First-principles data

LiClO2 in P42/ncm | r2SCAN+rVV10 (remark: elastically unstable) | density ρ: 2.26 g cm⁻³
CsRb2AlBi2 in Ibam | r2SCAN+rVV10 | Rb quadrupolar coupling constant CQ (absolute value): 17.3 MHz | highest ν_NQR(Rb): 9.17 MHz | electric field gradient (EFG) Vzz at aluminum nuclei: 0.159 ×10²¹ V/m² | asymmetry parameter of the electric field gradient at Al: 0.20 | Al quadrupolar coupling constant CQ (absolute value): 0.565 MHz | highest ν_NQR(Al): 0.168 MHz
La3Cu2S6 in I4/mmm | r²SCAN | sulfur 3p band centre (filled states only, Fermi level at zero): -3.59 eV
HfZrTiNiPd3As4 in Pm | r²SCAN | minimum Ni–As interatomic distance: 2.38 Å | minimum Pd–As interatomic distance: 2.49 Å | minimum Ti–As interatomic distance: 2.49 Å | minimum Hf–As interatomic distance: 2.71 Å | minimum Zr–As interatomic distance: 2.74 Å
Rb2U3WO12 in C2/m | r2SCAN+U shifted to the HSE06 gap | RI at 589 nm (21° from the c axis): 2.02 | refractive index at 589 nm for light polarized at 55° to a: 2.03 | n (E ∥ b, λ = 589 nm): 2.03
YPt2Sn in Cmcm | r²SCAN | maximum ρλ over the transport axes: 34.0 ×10⁻¹⁶ Ω m²
TlCdHfF7 in Cmcm | r²SCAN | energy above the convex hull: 0.0 meV/atom | cohesion energy: 4.78 eV/atom | density ρ: 6.53 g cm⁻³ | formation energy E_f calculated with spin–orbit coupling (SOC): -3.187 eV/atom
Mg6HgPb2 in P-62m | r²SCAN | Fermi-level DOS including spin-orbit effects: 0.19 per eV per atom
ScTi2Ir9 in P4/mmm | r²SCAN | ε′(633 nm): 15 | optical dielectric constant (imaginary part, 633 nm): 27
La2O2ICl in P4mm | r²SCAN | minimum La–O interatomic distance: 2.37 Å | minimum La–Cl interatomic distance: 3.19 Å | minimum La–I interatomic distance: 3.51 Å
Sr2Ag4In3Sn in P-4m2 | r²SCAN | Drude plasma frequency: 4.84 eV | rms band velocity at the Fermi level: 6.98 ×10⁵ m/s | ρλ: 15.6 ×10⁻¹⁶ Ω m² | min. plasma freq.: 2.37 eV | largest intraband plasma frequency: 5.68 eV | resistivity scaling figure of merit ρλ for the best axis: 11.4 ×10⁻¹⁶ Ω m²
CaMgPd5P2 in P4/mmm | r²SCAN | smallest phosphorus–phosphorus separation d_min: 2.18 Å | minimum Pd–P interatomic distance: 2.39 Å | minimum Mg–Pd interatomic distance: 2.81 Å | smallest palladium–palladium separation d_min: 2.81 Å | minimum Ca–P interatomic distance: 3.08 Å
BaLaIn in P4/nmm | r²SCAN | maximum ρλ over the transport axes: 149 ×10⁻¹⁶ Ω m² | current spin polarisation P: 41 %
Rb2LiDyBr6 in Fm-3m | r2SCAN+rVV10 | Bader partial charge averaged over Rb sites: 0.88 e | Bader partial charge averaged over Li sites: 0.91 e | Bader partial charge averaged over Dy sites: 2.01 e | Bader partial charge averaged over Br sites: -0.78 e
Bi2NiRuO6 in P21/c | r2SCAN+U | Ni-site μ_spin magnitude (incl. SOC): 1.67 μB | Ru-site μ_spin magnitude (incl. SOC): 1.02 μB
YScAu2Ga2 in P-3m1 | r²SCAN | average volume per atom: 20 Å³ per atom
La2YTe3 in Immm | r2SCAN+rVV10 | minimum Y–Te interatomic distance: 3.08 Å | minimum La–Te interatomic distance: 3.19 Å
YAu2Ga4 in Pnma | r²SCAN | avg. Bader vol. (Y): 15.8 Å^3 | avg. Bader vol. (Au): 24.3 Å^3 | avg. Bader vol. (Ga): 16.2 Å^3
ZrTa4Nb in P-3m1 | r²SCAN | avg. Bader vol. (Zr): 15.1 Å^3 | avg. Bader vol. (Ta): 19.8 Å^3 | avg. Bader vol. (Nb): 18.0 Å^3
Zr4GaC2P in P-6m2 | r²SCAN | average volume per atom: 16 Å³ per atom
Mo12CoSi3 in Pmmm | r²SCAN | smallest molybdenum–molybdenum separation d_min: 2.42 Å | minimum Mo–Co interatomic distance: 2.72 Å | minimum Mo–Si interatomic distance: 2.72 Å
La3Mg2Pd4 in C2/m | r²SCAN | Bader partial charge averaged over La sites: 1.36 e | Bader partial charge averaged over Mg sites: 1.36 e | Bader partial charge averaged over Pd sites: -1.70 e
CsAcMo2O8 in P-3m1 | HSE | calculated direct band gap: 5.84 eV | bandgap calculated with spin–orbit coupling (SOC): 5.76 eV | calculated lowest direct bandgap including spin-orbit interaction: 5.76 eV
CaIr2Ge2 in I4/mmm | HSE | calculated band-gap energy: 0.0 eV